tetragonal barium iridium oxide Ba3IrO7 (100) surface (P4/mbm), t_film = 7.8 Å; SevenNet-0 (machine-learned potential); surface energy γ: 0.3 J m⁻²
tetragonal Mg5NiZn4 intermetallic (P4/mmm), (110) surface, t_film = 6.7 Å; r2SCAN (remark: doubtful: the cells may differ in a second way, such as a distortion that only some of them made, so their differences needn't come from the stated change); surface energy γ: 0.9 J m⁻²
In2AlNP2 (Imm2), (100) surface, 9.4 Å film; LAK (remark: doubtful: it includes the strain energy of another functional's geometry); surface energy γ: 0.5 J m⁻²
cubic SrMgLaIn intermetallic (F-43m), (110) surface, t_film = 5.6 Å; HSE03 (remark: doubtful: it includes the strain energy of another functional's geometry); surface energy γ: 0.6 J m⁻²
tetragonal ordered Ta0.1Nb0.9 (110) surface (P4/mmm), t_film = 9.2 Å; MACE-MPA-0 (machine-learned potential); surface energy γ: 2.1 J m⁻²
orthorhombic scandium silver selenide ScAgSe2 (100) surface (P2_12_12_1), t_film = 4.0 Å; PBEsol; surface energy γ: 0.3 J m⁻²
tetragonal strontium copper silicide SrCu2Si2 (100) surface (I4/mmm), t_film = 4.1 Å; SOGGA (remark: doubtful: it includes the strain energy of another functional's geometry); surface energy γ: 1.2 J m⁻²
tetragonal silver germanide Ag8Ge (100) surface (I4/mmm), t_film = 4.3 Å; r2SCAN+SOC (remark: doubtful: it includes the strain energy of another functional's geometry); surface energy γ: 1.1 J m⁻²
Pb8Te (I4/mmm), (001) surface, 5.0 Å film; LDA (remark: doubtful: it includes the strain energy of another functional's geometry); surface energy γ: 0.3 J m⁻²
tetragonal RhPt4Al5 intermetallic (P4/m), (110) surface, t_film = 19.1 Å; r2SCAN+SOC (remark: doubtful: it includes the strain energy of another functional's geometry); surface energy γ: 1.7 J m⁻²
Ti7Cr6 (R-3m), (10-11) surface, 4.1 Å film; r2SCAN; surface energy γ: 2.6 J m⁻²
tetragonal ordered PbSnS1.5Se0.5 (110) surface (P4mm), t_film = 5.9 Å; HSE06; surface energy γ: 0.0 J m⁻²